First-principles data

With RPBE at r2SCAN's lattice, we obtain for a Ga-on-Si substitution paired with a S-on-C substitution in 4H-SiC (space group P63mc, No. 186) (4H polytype, charge +1, Cs symmetry, atom: the defect's S, with 3 Si and 1 Ga as neighbours) a highest single-atom vibrational wavenumber with all other atoms frozen of 420 1/cm. With RPBE at r2SCAN's lattice, we obtain for a C-on-N substitution paired with a Mg-on-B substitution in BN (space group F-43m, No. 216) (charge -1, C3v symmetry, atom: the defect's C, with 3 B and 1 Mg as neighbours) a highest single-atom vibrational wavenumber with all other atoms frozen of 999 1/cm. Calculations on a substitutional N atom paired with a substitutional N atom in C (space group Fd-3m, No. 227) (charge +1, D3d symmetry, atom: one of the defect's two N, with 3 C as neighbours) with r²SCAN yield a highest single-atom vibrational wavenumber with all other atoms frozen of 929 1/cm, an Einstein-oscillator wavenumber ν̃_E for one atom vibrating along its second-stiffest axis in an otherwise rigid lattice of 926 1/cm and a ν̃_E (softest axis, all other atoms fixed) of 769 1/cm. With r²SCAN, we obtain for a Si-on-Hf substitution paired with the O vacancy in ferroelectric orthorhombic HfO2 (charge +2, at a 3-fold site of O, C1 symmetry, atom: the defect's Si, with 4 O as neighbours) (remark: the structure may be metastable in r2SCAN) a highest single-atom vibrational wavenumber with all other atoms frozen of 603 1/cm, an Einstein-oscillator wavenumber ν̃_E for one atom vibrating along its second-stiffest axis in an otherwise rigid lattice of 580 1/cm and a ν̃_E (softest axis, all other atoms fixed) of 528 1/cm. Calculations on a Be-on-Ga substitution paired with a C-on-O substitution in β-Ga2O3 (space group C2/m, No. 12) (charge +1, at a 4-fold site of Ga, 4-fold site of Ga and a 3-fold site of O, C1 symmetry, atom: the defect's Be, with 2 O and 1 C as neighbours) with r²SCAN yield a highest single-atom vibrational wavenumber with all other atoms frozen of 932 1/cm, an Einstein-oscillator wavenumber ν̃_E for one atom vibrating along its second-stiffest axis in an otherwise rigid lattice of 836 1/cm and a ν̃_E (softest axis, all other atoms fixed) of 449 1/cm. Calculations on the H interstitial paired with a native O interstitial in hexagonal La2O3 (charge -1, at a 6-fold site of O, C2h symmetry, atom: the defect's O, with 1 H, 3 La and 2 O as neighbours) with r²SCAN (remark: the structure may be metastable in r2SCAN) yield a highest single-atom vibrational wavenumber with all other atoms frozen of 581 1/cm, an Einstein-oscillator wavenumber ν̃_E for one atom vibrating along its second-stiffest axis in an otherwise rigid lattice of 457 1/cm and a ν̃_E (softest axis, all other atoms fixed) of 372 1/cm. With r²SCAN, we obtain for a C-on-O substitution paired with a N-on-O substitution in m-ZrO2 (charge +1, at a 3-fold site of O, C1 symmetry, atom: the defect's C, with 1 N and 4 Zr as neighbours) a highest single-atom vibrational wavenumber with all other atoms frozen of 1156 1/cm, an Einstein-oscillator wavenumber ν̃_E for one atom vibrating along its second-stiffest axis in an otherwise rigid lattice of 473 1/cm and a ν̃_E (softest axis, all other atoms fixed) of 433 1/cm. With HSE06 at r2SCAN's lattice, we obtain for an Al-on-Si substitution paired with the N vacancy in Si2N2O (space group Cmc21, No. 36) (charge 0, C1 symmetry, atom: the defect's Al, with 1 O and 2 N as neighbours) a highest single-atom vibrational wavenumber with all other atoms frozen of 656 1/cm. With r²SCAN, we obtain for Si on In's site next to interstitial O in bixbyite In2O3 (space group Ia-3) (charge +2, C1 symmetry, atom: the defect's Si, with 6 O as neighbours) a highest single-atom vibrational wavenumber with all other atoms frozen of 548 1/cm, an Einstein-oscillator wavenumber ν̃_E for one atom vibrating along its second-stiffest axis in an otherwise rigid lattice of 431 1/cm and a ν̃_E (softest axis, all other atoms fixed) of 395 1/cm. Calculations on a Si-on-In substitution paired with the H interstitial in zinc-blende InP (space group F-43m, No. 216) (charge 0, C3v symmetry, atom: the defect's H, with 1 Si as neighbours) with r²SCAN yield a highest single-atom vibrational wavenumber with all other atoms frozen of 1887 1/cm, an Einstein-oscillator wavenumber ν̃_E for one atom vibrating along its second-stiffest axis in an otherwise rigid lattice of 891 1/cm and a ν̃_E (softest axis, all other atoms fixed) of 891 1/cm. With r²SCAN, we obtain for C on N's site next to a vacancy of N in wurtzite AlN (space group P63mc) (charge +3, Cs symmetry, atom: the defect's C, with 4 Al as neighbours) a highest single-atom vibrational wavenumber with all other atoms frozen of 788 1/cm, an Einstein-oscillator wavenumber ν̃_E for one atom vibrating along its second-stiffest axis in an otherwise rigid lattice of 567 1/cm and a ν̃_E (softest axis, all other atoms fixed) of 476 1/cm. Calculations on P on N's site next to interstitial N in wurtzite GaN (space group P63mc) (charge +1, C1 symmetry, atom: the defect's P, with 2 N and 4 Ga as neighbours) with r²SCAN yield a highest single-atom vibrational wavenumber with all other atoms frozen of 560 1/cm, an Einstein-oscillator wavenumber ν̃_E for one atom vibrating along its second-stiffest axis in an otherwise rigid lattice of 451 1/cm and a ν̃_E (softest axis, all other atoms fixed) of 401 1/cm. Calculations on a F-on-O substitution paired with the O vacancy in zircon-type HfSiO4 (charge +3, C1 symmetry, atom: the defect's F, with 2 Hf and 2 O as neighbours) with HSE06 at r2SCAN's lattice yield a highest single-atom vibrational wavenumber with all other atoms frozen of 442 1/cm.